* transition state of the gas-phase ligand exchange Ir(hfac)(CO)2 + BH3 → IrH(CO)2 + BH2OC(CF3)(CHC(CF3)(O)), singlet path, step 2 of 2; hfac: hexafluoroacetylacetonate: ωB97X-D3(BJ) Ir–O distance (bond broken in the reaction) 2.07 angstrom, Ir-O MBO (bond broken on reaction) 0.36, B–H distance (bond broken in the reaction) 1.76 angstrom, B-H MBO (bond broken on reaction) 0.23, r_Ir–H (bond formed during the reaction) 1.63 angstrom, Mayer bond order (MBO) of the Ir–H bond created during the reaction 0.67